Formula	Space group	Case	Theory	Remark	Surface energy γ [J/m^2]
Mn2Fe3Pd	C2/m	(010) surface, 3.5 Å film	hybrid DFT (HSE06)	doubtful: it includes the strain energy of another functional's geometry	0.77